Simulation summary

According to DFT-r2SCAN, a (001)-oriented surface of tetragonal MgCoGe [P4/nmm] (Mg termination above Ge) has a mean of the two principal surface stresses (tension positive) of 0.6 N/m.